DFT results

We ran DFT (r2SCAN) on the (210) face of B2 BePd (#221) and found that its work function is 4.58 eV. When the (001) face of AgLa2N (#63) is calculated with DFT (r2SCAN), the work function is 2.72 eV. We ran DFT (r2SCAN) on the (112) face of Cu2Ge2Y (#139) and found that its work function is 4.35 eV. When the (101) surface of CeCoAl4 (Pmma) is calculated with DFT (r2SCAN), the work function is 3.36 eV. We ran r2SCAN+rVV10 on the (021) face of OTi2Zr (#65) and found that its work function is 3.81 eV. When the (30-31) face of Al3Th (#194) is calculated with DFT-PBEsol, the work function is 3.74 eV. When the (10-11) face of Ir3La (#166) is calculated with DFT (r2SCAN), the work function is 2.99 eV. When the (111) face of Nb4RuTa4 (#12) is calculated with DFT (r2SCAN), the work function is 3.76 eV. When the (11-22) face of AlRuSc (#187) is calculated with DFT (r2SCAN), the work function is 3.73 eV. We ran DFT-PBEsol on the (01-13) face of α-ditantalum carbide (#164) and found that its work function is 4.12 eV. We ran DFT (r2SCAN) on the (221) face of A15 GeMo3 and found that its work function is 4.17 eV. When the (211) face of AuMn (#123) is calculated with DFT (r2SCAN), the work function is 4.18 eV. When the (31-2) face of Bi2In2Sn5 (#12) is calculated with RPBE, the work function is 3.88 eV. When the (111) face of AuRaSi3Sr (#69) is calculated with DFT (r2SCAN), the work function is 2.83 eV. When the (111) face of CaPt (#63) is calculated with DFT (r2SCAN), the work function is 3.79 eV. When the (31-1) surface of MgHf3N4 (C2/m) is calculated with DFT (r2SCAN), the work function is 1.90 eV.